First-principles data

| Crystal | Space group | Method | Remark | Near-Fermi-level density of states (DOS, window half-width ≈ 0.2 eV) [states/eV per atom] | Average Fermi velocity [10⁵ m/s] |
|---|---|---|---|---|---|
| NiY | #63 | hybrid DFT (HSE06) | doubtful: it relaxed to a cell whose proportions differ from the given one's by over 8% | 0.559 | 5.028 |